TiCoAuGa in I-4m2, at 4 GPa by DFT-r2SCAN -> lowest optical phonon at the zone centre (negative if imaginary) 132.2 cm⁻¹
InAl₃P₂Sb₂ in Cm, No. 8 by DFT-r2SCAN -> volume 26 Å³/atom
lithium niobate-type magnesium titanium trioxide, -1% biaxial strain in the (10-10) plane by DFT-r2SCAN -> calculated band gap 3.9 eV; vs lab value: unstrained MgTiO3 (R-3): band gap 3.7 eV (298 K)
ordered MgS₀.₈Te₀.₂ in I4̄m2, No. 119, +2% biaxial strain in the (001) plane by DFT-r2SCAN -> energy relative to the unstrained cell 2.650 meV/atom, mean in-plane stress, positive in tension 0.837 GPa
NaInI4 in I-4 by SCAN+rVV10 -> hole mass (harmonic mean over directions) 0.988 m_e
AlZr in P-3m1 by DFT-HSE06 -> density of states within about 0.2 eV of the Fermi level 0.462 states/eV per atom, mean Fermi velocity 6.396 10⁵ m/s
Pb5Se3Te2 in Immm by PET-OMat-S (machine-learned potential) (remark: without LO-TO splitting) -> highest zone-center phonon frequency 135 cm-1
Sn₃SSe₅ in R3, No. 146, +2.4% shear strain between [1-100] and [11-20] by rVV10 -> energy relative to the unstrained cell 1.577 meV/atom, shear stress 0.795 GPa